Calculated properties

O12Pm6W [R-3] was studied in r2SCAN shifted to the HSE06 gap, where its refractive index n (λ → ∞) equals 2.04, its electronic contribution to the dielectric constant equals 4.17, its 589 nm refractive index equals 2.09, its birefringence Δn at long wavelengths equals 0.040, its double refraction for 589 nm light equals 0.042 and its constringence equals 30.

Within r2SCAN+U+rVV10, K2Mo2O5(C2O4)2·2H2O [P21/c] is found to have an electron effective mass me* along the c direction of 8.8 m_e.